PET-OMat-S (machine-learned potential) run on Cr₃Au₅ in Cmmm (remark: not the ground state) finished: formation energy = 0.1 eV/atom
r²SCAN run on BaSbAs in P3m1 finished: formation energy = -0.8 eV/atom
HSE run on Heusler ScPd2Al in Fm-3m (remark: doubtful: it includes the strain energy of another functional's geometry) finished: formation energy = -1.1 eV/atom
PET-OMat-S (machine-learned potential) run on TaSe₂H in R3m, sheet, 1-layer slab (remark: doubtful: it includes the strain energy of another functional's geometry) finished: formation energy = -0.7 eV/atom
r²SCAN run on Y₄Ni₃RuGa in Cm finished: formation energy = -0.5 eV/atom
GGA-PBEsol run on SrSeO4 in I41/a finished: formation energy = -1.8 eV/atom [lab value: SrSeO4 (P21/c): formation enthalpy -1143 kJ/mol (298 K)]
r2SCAN+SOC run on Sc₂Ti₂Ge₂N in I4/mmm (remark: doubtful: it includes the strain energy of another functional's geometry) finished: formation energy = -1.2 eV/atom
GGA-PBEsol run on Pt4NiAg in P4/mmm finished: formation energy = 0.0 eV/atom
GGA-PBEsol run on MgNbCo₂ in P4/mmm finished: formation energy = -0.1 eV/atom
HSE run on Fe₆Pt₂PdNi in P4mm finished: formation energy = -0.3 eV/atom
LDA run on TiHfZrTaSe₈ in P2/m (remark: doubtful: it includes the strain energy of another functional's geometry) finished: formation energy = -1.1 eV/atom
r²SCAN run on Sc₆AsS₅ in C2/m finished: formation energy = -2.1 eV/atom